Within optB88-vdW//rev-vdW-DF2, the reaction Ni(tmeda)Cl* → Ni(tmeda)* + Cl* on Ni/Si-terminated NiSi(111) (tmeda: tetramethylethylenediamine) (remark: the same calculation in rev-vdW-DF2 missed its lab check; no saddle, as the path falls straight to the products; the top lies below the separated reactants or products) is found to have an Ea along the proposed path (from the adsorbed reactant) of -0.01 eV.
splitting of chemisorbed SiHBr3 into adsorbed SiBr3 and a hydrogen adatom on Si-terminated NbSi2(10-12) was studied in r2SCAN+rVV10//rev-vdW-DF2 (remark: the same calculation in rev-vdW-DF2 missed its lab check; no saddle was found on the path; the top lies below the separated reactants or products), where its Ea along the proposed path (from the adsorbed reactant) equals -0.03 eV and its maximum energy along the proposed reaction path, relative to the gas-phase reactant equals -0.49 eV.
Within RPBE//rev-vdW-DF2, cleavage of bromine from surface-bound MoOBr2, with MoOBr and Br both staying adsorbed, on tetragonal MoSi2(112) terminated by silicon (remark: no saddle, as the path falls straight to the products; the top lies below the separated reactants or products) is found to have an Ea along the proposed path (from the adsorbed reactant) of -0.23 eV.
the fragmentation of surface-bound Rh(cyclo[C(CH2)CHCHCHCH])(chd) into Rh(chd) and cyclo[C(CH2)CHCHCHCH] adsorbates on rhodium (111) (chd: 1,3-cyclohexadiene) was studied in RPBE//rev-vdW-DF2 (remark: no saddle, as the path falls straight to the products), where its Ea along the proposed path (from the adsorbed reactant) equals 0.18 eV.
the reaction CH3CH(CH3)C(CH3)CH3* → CH3C(CH3)C(CH3)CH3* + H* on Ru(0001) was studied in r2SCAN+rVV10//rev-vdW-DF2 (remark: the same calculation in rev-vdW-DF2 missed its lab check; no saddle, as the path falls straight to the products), where its Ea along the proposed path (from the adsorbed reactant) equals 0.23 eV.
the dissociation step *Al(CH3)3 → *Al(CH3)2 + *CH3 on the (321) facet of Mo was studied in rev-vdW-DF2 (remark: this method missed its lab check; no saddle was found on the path), where its Ea along the proposed path (from the adsorbed reactant) equals 0.01 eV and its maximum energy along the proposed reaction path, relative to the gas-phase reactant equals -2.46 eV.
the reaction Rh(CH3C(CH2)CH3)Cl2* → RhCl2* + CH3C(CH2)CH3* on Al/Rh-terminated RhAl(110) was studied in r2SCAN+rVV10//rev-vdW-DF2 (remark: the same calculation in rev-vdW-DF2 missed its lab check; no saddle, as the path falls straight to the products), where its Ea along the proposed path (from the adsorbed reactant) equals 0.49 eV.
Within optB88-vdW//rev-vdW-DF2, the dissociation step *Al(CH3)Cl → *AlCl + *CH3 on the (0001) facet of Co (remark: the same calculation in rev-vdW-DF2 missed its lab check; no saddle, as the path falls straight to the products) is found to have an Ea along the proposed path (from the adsorbed reactant) of 0.31 eV.
Within RPBE//rev-vdW-DF2, the surface reaction Co(cyclo[CCHCHCHCH])(ads) → Co(ads) + cyclo[CCHCHCHCH](ads) on CoSi2(111) (Si termination) (remark: no saddle was found on the path) is found to have an Ea along the proposed path (from the adsorbed reactant) of 0.97 eV.
the reaction Ti(CH3CH(CH3)O)3(NH)* → Ti(CH3CH(CH3)OH)(CH3CH(CH3)O)2N* on N/Ti-terminated TiN(100) was studied in rev-vdW-DF2 (remark: this method missed its lab check; no saddle, and the path may rise further), where its Ea along the proposed path (from the adsorbed reactant) equals 1.60 eV.
Within r2SCAN+rVV10//rev-vdW-DF2, the decomposition of the SiO adsorbate to O and Si adatoms on aluminum-terminated Al3Ti(110) (remark: the same calculation in rev-vdW-DF2 missed its lab check; no saddle, as the path falls straight to the products; the top lies below the separated reactants or products) is found to have an Ea along the proposed path (from the adsorbed reactant) of -0.13 eV and a maximum energy along the proposed reaction path, relative to the gas-phase reactant of -2.96 eV.
the elementary reaction Al(CH3CH(CH2)CH3)3(ad) → Al(CH3CH(CH2)CH3)2(ad) + CH3CH(CH2)CH3(ad) on IrAl(110) (Al/Ir-terminated) was studied in rev-vdW-DF2 (remark: this method missed its lab check; no saddle, as the path falls straight to the products; the top lies below the separated reactants or products), where its Ea along the proposed path (from the adsorbed reactant) equals -0.06 eV and its maximum energy along the proposed reaction path, relative to the gas-phase reactant equals -1.85 eV.
the dissociation step *Pt(CH3)2 → *Pt(CH3) + *CH3 on the (111) facet of Pt was studied in r2SCAN+rVV10//rev-vdW-DF2 (remark: the same calculation in rev-vdW-DF2 missed its lab check; no saddle, as the path falls straight to the products), where its Ea along the proposed path (from the adsorbed reactant) equals 0.34 eV.
*Zn(C2H5)F → *Zn(C2H5) + *F over Ir(111) was studied in r2SCAN+rVV10//rev-vdW-DF2 (remark: the same calculation in rev-vdW-DF2 missed its lab check; no saddle was found on the path; the top lies below the separated reactants or products), where its Ea along the proposed path (from the adsorbed reactant) equals 0.21 eV and its maximum energy along the proposed reaction path, relative to the gas-phase reactant equals -1.55 eV.
Within RPBE//rev-vdW-DF2, the reaction Ti(CH3C(CH2)CH3)CpCl2* → TiCpCl2* + CH3C(CH2)CH3* on Al-terminated γ-TiAl(110) (remark: may include the slab's own magnetism; no saddle, as the path falls straight to the products) is found to have an Ea along the proposed path (from the adsorbed reactant) of 0.18 eV.
the reaction AlH3(N(CH3)3)* → AlH3* + N(CH3)3* on Al-terminated θ-CuAl2(001) precovered with 2.2 dmap per nm² (1.83 nm² cell, dmap: 1-dimethylamino-2-propoxide) was studied in rev-vdW-DF2 (remark: this method missed its lab check on clean surfaces' barriers; the surface itself rearranges; no saddle, and the path may rise further), where its Ea along the proposed path (from the adsorbed reactant) equals 0.22 eV and its maximum energy along the proposed reaction path, relative to the gas-phase reactant equals -0.76 eV.